Calculated properties

formula, functional, remark, reaction energy (each species adsorbed separately) [eV]
CHCC(ads) → CH(ads) + C2(ads) on mixed-terminated (Al/Ni) NiAl(110), RPBE//rev-vdW-DF2, not checked against measurements, 0.15